Calculated properties

According to HSE06, the monoclinic VHfO4(010) surface (P2/c) (10.2 Å slab) has an ionization potential of 7.02 eV. According to HSE06, the cubic Na2KP(110) surface (Fm-3m) (7.6 Å slab) has a mean distance to the nearest neighbour of 2.977 Å, a distance between the film's outermost nuclei of 5.495 Å and a shortest distance between two atoms of 2.833 Å. At the r2SCAN level, a neutral vacancy on the In sublattice (site 1 of 7) in triclinic In7As6Sb (P1) (pure-element reservoirs, 28-atom supercell) shows a defect formation energy of 3.46 eV. According to LDA, monoclinic Sn2TaS3Te3 (Cm) has a density of states within about 0.4 eV of the Fermi level of 0.430 states/eV per atom. According to HSE06, the (010) surface of InGaAl2N4 (C2/m) (6.0 Å film) has a theoretical band gap of 0.64 eV. According to N12, a Zr-on-Ta substitution in tetragonal MnMoTa2 (P4/mmm) (1 out of 16) (remark: doubtful: it includes the strain energy of another functional's geometry) has a substitution energy of 0.46 eV. At the r2SCAN level, the tetragonal Al5Rh4Ta(110) surface (P4/mmm) (4.2 Å slab) shows a mean distance to the nearest neighbour of 2.527 Å, a distance between the film's outermost nuclei of 2.126 Å and a shortest distance between two atoms of 2.481 Å. According to SOGGA, CuSn4 (Ccce) has a density of states within about 0.4 eV of the Fermi level of 0.421 states/eV per atom. According to HISS, a S-on-Se substitution in orthorhombic ordered BaSe0.5Te0.5 (Pmmn) (1 out of 8) has a theoretical widest gap near the Fermi level of 2.624 eV and a theoretical gap between filled and empty levels of 2.624 eV. At the LDA level, CoPtCu5 (Cm) shows a net moment of 0.21 μB per atom. According to PBEsol, a Ge-on-Al substitution (site 1 of 2) in rhombohedral Al2InP3 (R3) (1 out of 16) (remark: doubtful) has a substitution energy of 1.85 eV. According to r2SCAN, an In-on-Cd substitution (site 2 of 3) in rhombohedral cadmium oxide (R3m) (1 out of 21) has a lattice constant a of 3.617 Å, a lattice constant c of 25.90 Å, a mean distance from the doped site to its 4 nearest neighbours of 2.082 Å and a change in volume per atom of 0.033 %. According to EAM (force field), monoclinic Al4Cu5Co (C2/m) has a volume of 14.7 Å³ per atom. According to PBEsol, the orthorhombic NbTaSi(110) surface (Fmmm) (8.8 Å slab) has a density of states within about 0.2 eV of the Fermi level of 0.758 states/eV per atom. At the PBEsol level, tetragonal CrW4V5 (P4/mmm) shows a volume of 13.8 Å³ per atom. According to r2SCAN, a neutral native Se interstitial in tetragonal ordered Li2S0.5Se0.5 (P4/mmm) (48-atom simulation cell) has a largest shift of a host atom of 1.020 Å. According to HSE12, the orthorhombic Ni3Sr2(110) surface (Cmce) (4.5 Å slab) has a density of states within about 0.4 eV of the Fermi level of 0.525 states/eV per atom. At the BEEF-vdW level, mitrofanovite Pt3Te4 (R-3m) shows a density of states within about 0.4 eV of the Fermi level of 0.338 states/eV per atom. At the HSE06 level, a Sb-on-Al substitution in orthorhombic magnesium aluminate (Cmcm) (1 out of 12) shows a lattice constant a of 2.821 Å, a lattice constant b of 9.281 Å, a lattice constant c of 9.558 Å, a mean distance from the doped site to its 6 nearest neighbours of 2.200 Å and a change in volume per atom of 5.298 %. At the r²SCAN+rVV10 level, Sb substituting for V in VPt2S6 (P-3m1) (1 in 4) shows a substitution energy of 1.96 eV. At the r2SCAN level, a Zn-on-vanadium substitution in scheelite-type scandium vanadate (I41/a) (1 out of 4) shows a lattice constant a of 4.926 Å, a lattice constant c of 10.56 Å, a mean distance from the doped site to its 4 nearest neighbours of 1.935 Å and a change in volume per atom of 2.564 %. At the r2SCAN level, Ti3Al7 (C2/m) shows a volume of 15.7 Å³ per atom. At the r²SCAN+SOC level, Sr substituting for Ba in BaMgAg2In (I-4m2) (1 in 5) shows a density of states within about 0.4 eV of the Fermi level of 0.539 states/eV per atom. According to rMS-RPBEl, a (010)-oriented slab of SnNi2Y2 (t ≈ 11 Å, outermost Ni atoms replaced with Au) has a density of states within about 0.2 eV of the Fermi level of 0.757 states/eV per atom.